First-principles data

formula; symmetry; case; theory; remark; result
bare, unpassivated (0001) surface of the α polymorph of Al₂O₃; -; "surface Al atom (bonded to 3 O, and to Cl of the adsorbate; 0.5 Å above the adsorbate-free surface's top heavy atom) beside reacted GeCl4 (split into Cl3Ge (on Al and O) and Cl (on Al)), coverage 0.73 per nm²"; HSE06 ΔSCF on r2SCAN+rVV10 geometries; "its lab check passed, but had no case like this; its calibration, in a metal, may not carry over; other products may be lower"; Al 2p3/2 binding energy (referenced to the vacuum level of the adsorbate-free surface, calibrated to one measured line) 77.77 eV
amorphous In-Zn oxide (In:Zn = 1:5); -; "Zn atom (bonded to 4 O; to 5 O without the defect; 2.54 Å from the defect) at an O vacancy (charge +2; the missing O was bonded to 4 Zn; nearest metals Zn at 2.0 Å, Zn at 2.4 Å, Zn at 2.4 Å, Zn at 2.5 Å and Zn at 3.2 Å)"; HSE06 on r2SCAN geometries; "such values missed their lab check; a learned potential made the glass; includes a lasting rearrangement of the glass"; ⁶⁷Zn NMR quadrupolar coupling parameter C_Q -12.7 MHz
isolated neutral Tc–I atom pair; -; lowest electronic state found, relative to the separate atoms; scalar-relativistic PBE0; not checked against measurements; "energy relative to the separated atoms at R = 0.35 Å 8702.6 eV; energy relative to the separated atoms at R = 0.4 Å 5994.7 eV; energy relative to the separated atoms at R = 0.45 Å 4323.5 eV; energy relative to the separated atoms at R = 0.5 Å 3218.4 eV; energy relative to the separated atoms at R = 0.6 Å 1843.7 eV; energy relative to the separated atoms at R = 0.7 Å 1064.9 eV"
Si₀.₇₅Ge₀.₂₅(110)/SiO₂ interface with Si₀.₇₅Ge₀.₂₅ pseudomorphically strained to Si; -; Si dangling bond (backed by three Si, a centre of the Pb family) near the interface, 1.0 Å into the Si0.75Ge0.25 from interface 1; HSE06; one site in one model; "total spin magnetization in charge state -1 0.00 μB; d_min of the Si atom (bond to Si, q = -1) 2.347 Å; IAO atomic charge of Si for the defect in charge state -1 -0.35 e"
CaNi₂Si; P6₃/mmc, no. 194; r2SCAN structure; PBEsol; -; "ballistic conductance per unit area across the (0001) plane 0.339 ×10¹⁵ S/m²; ballistic conductance per unit area across the (101̄0) plane 0.930 ×10¹⁵ S/m²; ballistic conductance per unit area across the (112̄0) plane 0.912 ×10¹⁵ S/m²; ballistic conductance per unit area across the (101̄1) plane 0.886 ×10¹⁵ S/m²"
Li adatom on free-standing 1H-MoTe₂ monolayer with a Mo monovacancy; -; -; HSE06+rVV10 on r2SCAN+rVV10 geometries; the same calculation in r2SCAN+rVV10 missed its lab check; "adsorption energy at the most stable site, relative to the isolated atom (positive = bound) 3.29 eV; transition-state energy for penetration relative to the free atom -2.06 eV; most favorable site energy, adatom on the perfect sheet as reference -1.69 eV; E_TS for penetration vs. adatom on the pristine sheet -0.46 eV"
fluorinated β-Ga2O3(010), with 11.6 F per nm²; -; ligand transfer F* + HCOOH → HCOO* + HF, which hands HCOO to a top Ga atom (originally bonded to 3 F and 2 O), 1.37 nm² cell; ωB97M-V//r2SCAN+rVV10; "r2SCAN+rVV10 missed its lab check on barriers; a lower path may exist; the barrier may be largely the molecule's release from another site; the saddle may be that of another motion; the surface is metastable, as it has a lower form"; "forward activation barrier starting from the adsorbed reactant 1.28 eV; energy of the transition state relative to the isolated reactants -0.36 eV; reverse barrier height referenced to the adsorbed products 1.16 eV"
amorphous InGaZnO4 of low density (4.75 g/cm³); -; "O atom (bonded to 1 In, 1 Ga and 2 Zn; 2.71 Å from the defect) at an O vacancy holding one H (charge -1; as H on metal; the missing O was bonded to 2 In, 1 Ga and 1 Zn; nearest metals Ga at 1.7 Å, Zn at 2.6 Å, In at 2.6 Å, In at 3.0 Å and Zn at 3.4 Å)"; r2SCAN; "not checked against measurements; a learned potential made the glass; it may ionize in a larger cell; metals trap two of the electrons, and in HSE06 such forms are almost never as stable as charge +1; includes a lasting rearrangement of the glass; without the cell's charged background, about 0.2 eV higher per unit of positive charge; with the core hole its sign may differ"; "initial-state contribution to the O 1s binding energy shift from the average over O atoms in the defect-free film 0.54 eV; initial-state O 1s core-level shift (CLS) from the same atom's binding energy in the pristine structure 0.16 eV"
gas-phase dissociation Al(O)Me → AlMe + O; -; -; CCSD(T)//ωB97X-D3(BJ); not checked against measurements; BDE(0 K) 5.20 eV
substitutional Pt at the Ir site 0.6 Å below the Si-terminated IrSi(011) surface; -; axes b < a < c; rev-vdW-DF2; -; "Pt height above the topmost atoms of the clean surface -0.52 Å; off-site relaxation distance of platinum 0.10 Å; shortest d(Pt–Si) 2.43 Å; shortest d(Pt–Ir) 2.81 Å; QTAIM charge of Pt -1.06 e; maximum relaxation distance of any host atom 0.13 Å"
amorphous Ga-Zn-O with Ga:Zn = 5:1; -; "Zn atom (bonded to 5 O; to 4 O without the defect; 2.72 Å from the defect) at interstitial H (charge -1; as a hydroxyl; nearest metals Ga at 2.6 Å, Zn at 2.7 Å, Ga at 3.1 Å, Ga at 3.2 Å and Ga at 3.3 Å)"; r2SCAN; "not checked against measurements; a learned potential made the glass; metals trap two of the electrons, and in HSE06 such forms are almost never as stable as charge +1; includes a lasting rearrangement of the glass; without the cell's charged background, about 0.2 eV higher per unit of positive charge; with the core hole its sign may differ"; "initial-state contribution to the Zn 1s binding energy shift from the average over Zn atoms in the defect-free film -0.33 eV; initial-state Zn 1s core-level shift (CLS) from the same atom's binding energy in the pristine structure -0.30 eV"
polar orthorhombic (Pca21) HfO₂ with Dy on 18.8% of the cation sites and compensating vacancies on 4.69% of the O sites; -; stress-free, one quasi-random Hf26Dy6O61 cell, single domain, axis 1 the long one and 3 along the polarization as counted from fluorite; r2SCAN+rVV10; "not checked against measurements; the polar phase is strongly distorted"; "33 component of the piezoelectric stress tensor e -0.31 C/m²; 31 component of the piezoelectric stress tensor e 0.36 C/m²; 32 component of the piezoelectric stress tensor e -0.17 C/m²; 15 component of the piezoelectric stress tensor e 0.27 C/m²; 24 component of the piezoelectric stress tensor e 0.62 C/m²"